Q: What does r2SCAN meta-GGA give for YInGaN3 (C2/m)?
A: The mean electron effective mass is 0.14 m_e.

Task: estimate the DFT (PBE) result for cubic ScPb2TaO6.
Answer: mean electron effective mass 0.28 m_e

Task: estimate the DFT-LDA result for scandium gallium aluminum nitride (Sc2GaAlN4) (#8).
Answer: mean electron effective mass 0.40 m_e

Task: estimate the DFT-LDA result for SbAlO3 (#99).
Answer: mean electron effective mass 0.33 m_e

Task: estimate the revTPSS result for CSi3O8 (C2/m).
Answer: mean electron effective mass 0.64 m_e

Q: What does DFT (PBE) give for tin hafnium titanium oxide (Sn2HfTiO6) (#25) (remark: doubtful)?
A: The mean electron effective mass is 0.54 m_e.

Q: What does GLLB-SC give for Ta3VO10 (Pm) (at 15 GPa) (remark: doubtful)?
A: The mean electron effective mass is 2.74 m_e.

Q: What does PBE+D3 give for BAlP2 (#160)?
A: The mean electron effective mass is 0.33 m_e.

Q: What does r2SCAN+rVV10 give for lutetium scandium aluminum oxide (LuScAl2O6) (#123)?
A: The mean electron effective mass is 0.76 m_e.

Task: estimate the vdW-DF-cx result for tetragonal PbTiO3 (#99) (remark: doubtful).
Answer: mean electron effective mass 1.05 m_e

Task: estimate the DFT-LDA result for scandium copper sulfide (ScCu3S3) (#148).
Answer: mean electron effective mass 0.81 m_e

Q: What does r2SCAN meta-GGA give for K2PbBr6 (P4/mnc)?
A: The mean electron effective mass is 0.43 m_e.